Simulation summary

1. clean Ru(0001), reaction Hf(NMe2)4 → C8H23HfN4* + H* (by C-H scission; Hf(NMe2)4 = tetrakis(dimethylamido)hafnium) at a full inhibitor layer of hexafluoroacetylacetone (enol) (bound by Hhfac → C5HO2F6* + ½ H2; 2.5 per nm²), at a gas pressure of 10 Pa, in a 1.57 nm² simulation cell: transition-state theory on optB88-vdW//r2SCAN+rVV10 (remark: not checked against measurements; a product has no bond to the surface, and might desorb; the inhibitors move aside, over an unknown barrier; with estimated vibrations) decadic logarithm of the reverse reaction rate constant, k in s⁻¹, at 250 °C 1.2
2. methylated amorphous SiO2 (a model of SiOCH), with 2.8 Si-CH3 and 1.4 OH per nm², reaction O-H* + IMe → O* and (IMe·H)* (IMe = 1,3-dimethylimidazol-2-ylidene), 1.45 nm² cell, gas at 10 Pa: transition-state theory on optB88-vdW//r2SCAN+rVV10 (remark: r2SCAN+rVV10 missed its lab check on sticking probabilities; one patch of a glass that a learned potential made; the slab may have a lower form) decadic logarithm of the reverse reaction rate constant, k in s⁻¹, at 250 °C 12.2, log₁₀ of the forward reaction rate per surface site (s⁻¹) at 250 °C, back reaction ignored 4.4
3. bare TiN(100), reaction Ru(tmm)(CO)3 → Ru(tmm)(CO)2* + CO* (Ru(tmm)(CO)3 = tricarbonyl(trimethylenemethane)ruthenium) at a full inhibitor layer of N,N-dimethylaniline (bound by PhNMe2 → C8H10N* + ½ H2; 2.2 per nm²), 1.78 nm² cell, gas at 10 Pa: transition-state theory on r2SCAN+rVV10 (remark: not checked against measurements; with estimated vibrations) decadic logarithm of the reverse reaction rate constant, k in s⁻¹, at 250 °C 5.1
4. bare W(110), reaction MoCl5 → MoCl4* + Cl* at a full inhibitor layer of dichlorodimethylsilane (bound by SiMe2Cl2 → SiC2H6* + 2 Cl*; 2.0 per nm²), 1.48 nm² cell, gas at 10 Pa: transition-state theory on optB88-vdW//r2SCAN+rVV10 (remark: not checked against measurements; an unconfirmed saddle; the inhibitors move aside, over an unknown barrier; with estimated vibrations) decadic logarithm of the reverse reaction rate constant, k in s⁻¹, at 400 °C 8.2, base-10 logarithm of the reactive sticking coefficient, 400 °C 0.0
5. bare Cu(111), reaction Hf(NEtMe)4 → C12H31HfN4* + H* (by C-H scission; Hf(NEtMe)4 = tetrakis(ethylmethylamido)hafnium) at a full inhibitor layer of 3-hexyne (bound by hexyne → C6H9* + ½ H2; 2.7 per nm²), 1.48 nm² cell, gas at 10 Pa: transition-state theory on optB88-vdW//r2SCAN+rVV10 (remark: not checked against measurements; a product has no bond to the surface, and might desorb; an unconfirmed saddle; the inhibitors move aside, over an unknown barrier; with estimated vibrations) decadic logarithm of the reverse reaction rate constant, k in s⁻¹, at 250 °C 11.0
6. amorphous HfO2 with 6.7 OH per nm², reaction O-H* + BuCHCH2 → O-(BuCHCH2·H)* (BuCHCH2 = 1-hexene), 1.19 nm² cell, gas at 10 Pa: transition-state theory on ωB97M-V//r2SCAN+rVV10 (remark: r2SCAN+rVV10 missed its lab check on sticking probabilities; includes a surface proton's move; one patch of a glass that a learned potential made) decadic logarithm of the reverse reaction rate constant, k in s⁻¹, at 250 °C -3.4
7. amorphous Si$_{3}$N$_{4}$ with 4.3 NH$_{2}$ and 4.3 NH per 100 Å² of surface, reaction N-H* + Mo(NtBu)2(NMe2)2 → N-Mo(NtBu)2(NMe2)* + HNMe2 (Mo(NtBu)2(NMe2)2 = bis(tert-butylimido)bis(dimethylamido)molybdenum) at a full inhibitor layer of butanal (bound by butanal → C4H8O*; 0.9 per nm²), at a gas pressure of 10 Pa, in a 1.16 nm² simulation cell: transition-state theory on HSE06-D3(BJ)//r2SCAN+rVV10 (remark: not checked against measurements; its edge-sharing tetrahedra may be unusually reactive; one patch of a glass that a learned potential made; the slab has a lower form; with estimated vibrations) decadic logarithm of the reverse reaction rate constant, k in s⁻¹, at 250 °C 8.1, base-10 logarithm of the reactive sticking coefficient, 250 °C -3.7
8. amorphous Al$_{2}$O$_{3}$ surface with an OH density of 7.2 nm⁻², reaction O-H* + Mo(PhEt)2 → O-Mo(PhEt)(PhEt·H)* (Mo(PhEt)2 = bis(ethylbenzene)molybdenum) at a full inhibitor layer of (dimethylamino)trimethylsilane (bound by SiMe3(NMe2) + H* → SiC3H9* + C2H7N; 2.7 per nm²), at a gas pressure of 10 Pa, in a 1.11 nm² simulation cell: transition-state theory on r2SCAN+rVV10 (remark: not checked against measurements; a spectator ligand has slipped on or left its metal; one patch of a glass that a learned potential made; the slab has a lower form; with estimated vibrations) decadic logarithm of the reverse reaction rate constant, k in s⁻¹, at 250 °C 4.8